Q: What does DFT (LDA) give for Al1 Co2 Mo1 (Fm-3m) (+1.5% uniaxial strain parallel to [001])?
A: The density of states within about 0.2 eV of the Fermi level is 1.161 states/eV per atom, the mean Fermi velocity is 2.042 10⁵ m/s, the spin polarisation near the Fermi level is -35.10 %, the largest spin moment on one atom is 0.733 μB, the energy relative to the unstrained cell is -0.454 meV/atom and the uniaxial stress, positive in tension is -0.754 GPa.

Task: estimate the DFT-PBE result for O6 Pb1 Sr1 Zr2 (Pmm2).
Answer: density 6.439 g/cm³, mean distance to the nearest neighbour 2.158 Å, lattice constant a 4.151 Å, lattice constant b 8.336 Å, lattice constant c 4.272 Å and mean distance from the Sr site to its 4 nearest neighbours 2.704 Å

Q: What does DFT-PBEsol give for Si1 Ti1 (I-4m2)?
A: The density of states within about 0.2 eV of the Fermi level is 0.394 states/eV per atom and the mean Fermi velocity is 4.028 10⁵ m/s.

Q: What does PET-OMat-S (machine-learned potential) give for As1 B4 P2 Sb1 (R3m)?
A: The elastic constant C44 is 103.9 GPa, the Poisson's ratio (Hill average) is 0.165, the Vickers hardness (empirical estimate) is 16.90 GPa, the longitudinal speed of sound in a polycrystal is 7.864 km/s, the transverse speed of sound in a polycrystal is 4.984 km/s and the elastic Debye temperature is 678.6 K.

Task: estimate the HSE03 result for Al2 O6 Sr1 Ti1 (P4/mmm).
Answer: computed band gap 1.0 eV

Q: What does DFT-PBEsol give for Co2 Ge1 Pd2 Si1 (P-6m2) (remark: not the ground state; doubtful)?
A: The magnetic moment is 0.2 μB/atom.

Task: estimate the DFT-PBE result for sodium zinc antimonide (NaZnSb) (P4/nmm).
Answer: formation energy -0.3 eV/atom

Task: estimate the PBE+D3(BJ) result for hafnium(IV) sulfide (HfS2) (P-3m1) (lattice parameters set to HfSe2 values).
Answer: computed smallest direct gap 1.939 eV

Q: What does GW (G₀W₀@PBE) give for ordered Sc0.5Al0.5N (P4/mmm) ((001)-plane biaxial strain: +2%, cell clamped out of plane)?
A: The computed smallest direct gap is 1.823 eV.

Q: What does DFT-PBEsol give for As1 Cl4 Cs1 (Cmmm) (remark: without LO-TO splitting)?
A: The highest zone-center phonon is 273 cm-1.

Q: What does SevenNet-l3i5 (machine-learned potential) give for Al5 Co1 Nb1 Ti1 (P4/mmm)?
A: The shear modulus (Hill average) is 30.77 GPa, the Young's modulus (Hill average) is 85.26 GPa, the elastic constant C11 is 157.0 GPa, the elastic constant C12 is 145.2 GPa, the elastic constant C13 is 86.74 GPa and the elastic constant C33 is 170.5 GPa.

Task: estimate the DFT-PBEsol result for Ti2GaC MAX phase (P63/mmc) (under +1.8% shear between [0001] and [11-20]).
Answer: mean distance to the nearest neighbour 2.262 Å, shortest distance from Ti to its first shell of neighbours 2.089 Å and longest distance from Ti to its first shell of neighbours 2.100 Å